DFT results

formula  system  theory  remark  desorption energy of the etch product [eV]
GaF<sub>3</sub>(01-12) with one added GaF<sub>3</sub> unit  reaction Ga(HCOO)2* + F* → GaF(HCOO)2(g) at the added Ga atom (originally bonded to 6 F), simulation cell with a 2.01 nm² cross-section parallel to the surface  RPBE//r2SCAN+rVV10  not checked against measurements; a state may be metastable  1.11
CoCl2(10-14) with one added CoCl2 unit  reaction Co(NH3)2* + 2 Cl* → CoCl2(NH3)2(g) at the added Co atom (originally bonded to 4 Cl), 1.49 nm² cell  HSE06-D3(BJ)//r2SCAN+rVV10  not checked against measurements; another spin state is close in energy  1.71
amorphous ZrF4  reaction ZrI3* + F* → Zr vacancy + ZrFI3(g) at a top Zr atom (originally bonded to 6 F), 1.39 nm² cell  ωB97M-V//r2SCAN+rVV10  not checked against measurements; one site of one small amorphous model  2.04
fluorinated β-Ga<sub>2</sub>O<sub>3</sub>(010) with 11.6 F/nm²  reaction Ga(NH2)* + 2 F* → Ga vacancy + GaF2(NH2)(g) at a top Ga atom (originally bonded to 3 F and 2 O), simulation cell with a 1.37 nm² cross-section parallel to the surface  HSE06-D3(BJ)//r2SCAN+rVV10  not checked against measurements; the surface is metastable, as it has a lower form  5.14
clean anatase TiO<sub>2</sub>(101)  reaction Ti(tfac)4* + 4 H* (on O) → Ti vacancy holding 4 H + Ti(tfac)4(g) (tfac = trifluoroacetylacetonate) at a top Ti atom (originally bonded to 5 O), simulation cell with a 1.55 nm² cross-section parallel to the surface  RPBE//r2SCAN+rVV10  not checked against measurements; a state may be metastable; crowded by its periodic images  -1.09
SrF2(111)  reaction Sr(CH3COO)* + F* → Sr vacancy + SrF(CH3COO)(g) at a top Sr atom (originally bonded to 7 F), 1.29 nm² cell  r2SCAN+rVV10  not checked against measurements  6.20
YF<sub>3</sub>(010) with one added YF<sub>3</sub> unit  reaction Y(CH3)3* → Y(CH3)3(g) at the added Y atom (originally bonded to 6 F), simulation cell with a 1.66 nm² cross-section parallel to the surface  rev-vdW-DF2//r2SCAN+rVV10  not checked against measurements  2.22
fluorinated monoclinic ZrO2(-111), with 18.0 F per nm²  reaction Zr(CH3)* + 3 F* → Zr vacancy + ZrF3(CH3)(g) at a top Zr atom (originally bonded to 6 F; already out on the surface, 6.4 Å from its lattice site), in a rebuilt form of the surface, 1.33 nm² cell  RPBE//r2SCAN+rVV10  not checked against measurements; includes a rearrangement of the surface; the surface has many rebuilt forms, and lower ones may exist; the surface is metastable, as it has a lower form  -1.16